Formula, Symmetry, Case, Method, Remark, Result, expt.
BeGeAs2, R3m, -, PBEsol, -, density of states within about 0.2 eV of the Fermi level 0.049 states/eV per atom, -
TiN, P63/mmc, -, PBE, -, density of states within about 0.2 eV of the Fermi level 0.373 states/eV per atom; mean Fermi velocity 4.749 10⁵ m/s, -
HfWVC3(11-20), P3m1, thickness t = 4.7 Å, PBE, -, density of states within about 0.2 eV of the Fermi level 0.552 states/eV per atom, -
MoAl12(001), Im-3, thickness t = 11.3 Å, PBEsol, doubtful, density of states within about 0.2 eV of the Fermi level 0.451 states/eV per atom, -
IrAgSi2(100), Pmn21, thickness t = 7.1 Å, optB88-vdW, -, density of states within about 0.2 eV of the Fermi level 0.269 states/eV per atom, -
D019 WCo3(0001), P63/mmc, thickness t = 6.1 Å, PBE, -, density of states within about 0.2 eV of the Fermi level 0.981 states/eV per atom; spin polarisation near the Fermi level -53.82 %; largest spin moment on one atom 0.806 μB, -
rutile-type iridium(IV) oxide, -, -, PBE, -, density of states within about 0.2 eV of the Fermi level 0.511 states/eV per atom, -
Cu3Au-type Ni3Mn, -, -, PBE, -, density of states within about 0.2 eV of the Fermi level 1.056 states/eV per atom; mean Fermi velocity 2.533 10⁵ m/s; spin polarisation near the Fermi level 9.05 %; largest spin moment on one atom 3.107 μB, "ordered moment 3.18 μB (for Mn, ordered alloy, average Mn moment)"
TiVGe2Si2(100), C2, thickness t = 6.3 Å, PBEsol, -, density of states within about 0.2 eV of the Fermi level 0.697 states/eV per atom, -
cupric selenide, Pmmn, "ultrathin sheet, 4 monolayers", PBE+D3(BJ), -, density of states within about 0.2 eV of the Fermi level 0.439 states/eV per atom, -
Ba2CuO3, -, "(001) film, about 13 Å thick (on the ordered crystal's own axes), with Pb for the outermost Ba", PBEsol, doubtful, density of states within about 0.2 eV of the Fermi level 0.106 states/eV per atom, -
NiAs-type vanadium monophosphide, -, -, WC, -, density of states within about 0.2 eV of the Fermi level 0.607 states/eV per atom; mean Fermi velocity 2.447 10⁵ m/s, -
ferrous selenide, P4/nmm, "ultrathin sheet, 1L", vdW-DF-C09, doubtful, density of states within about 0.2 eV of the Fermi level 0.708 states/eV per atom, -
cadmium tin diarsenide(11-20), R-3m, thickness t = 7.9 Å, PBEsol, -, density of states within about 0.2 eV of the Fermi level 0.449 states/eV per atom, -
CoCuAl2, P4/mmm, "(110) surface, 12.2 Å film", LDA, -, density of states within about 0.2 eV of the Fermi level 0.583 states/eV per atom; largest spin moment on one atom 0.008 μB, -
TiNbO4, Cmmm, -, r2SCAN, -, density of states within about 0.2 eV of the Fermi level 0.585 states/eV per atom, -
SrPdZnSi2(100), I-4m2, thickness t = 6.4 Å, LDA, -, density of states within about 0.2 eV of the Fermi level 0.418 states/eV per atom, -
iron rhodium, -, "(110) thin film, film thickness ~10 Å", PBE, -, density of states within about 0.2 eV of the Fermi level 0.820 states/eV per atom; spin polarisation near the Fermi level -63.86 %; largest spin moment on one atom 3.233 μB, -
Ni, -, "(110) film, about 7 Å thick, with Fe for the outermost Ni", PBEsol, -, density of states within about 0.2 eV of the Fermi level 1.391 states/eV per atom; spin polarisation near the Fermi level -73.30 %; largest spin moment on one atom 2.868 μB, -
AgCu2Sn(001), Cmcm, thickness t = 4.4 Å, r2SCAN, -, density of states within about 0.2 eV of the Fermi level 0.495 states/eV per atom, -
W3Ge2Si4, C2/m, -, LDA, -, density of states within about 0.2 eV of the Fermi level 0.120 states/eV per atom, -
NbWSe4, C2/m, "ultrathin sheet, 1L", LDA, -, density of states within about 0.2 eV of the Fermi level 0.532 states/eV per atom, -
ZnPtAs2, R3m, "(11-20) surface, 8.0 Å film", PBEsol, -, density of states within about 0.2 eV of the Fermi level 0.328 states/eV per atom, -
RhCo(10-10), P63/mmc, thickness t = 9.2 Å, PBE, -, density of states within about 0.2 eV of the Fermi level 1.341 states/eV per atom; spin polarisation near the Fermi level -25.32 %; largest spin moment on one atom 1.911 μB, -